Calculated properties

We ran PBEsol on GaMnPt2 (Fm-3m) (remark: doubtful: the cell is unstable against strain in DFT) and found that its second-order elastic constant C11 is 158.8 GPa, its second-order elastic constant C12 is 222.7 GPa and its second-order elastic constant C44 is 81.29 GPa.

We ran r²SCAN+D3(BJ) on Sn5CuO6 (Pm) and found that its average distance from the Cu site to its 4 nearest neighbors is 1.956 angstrom.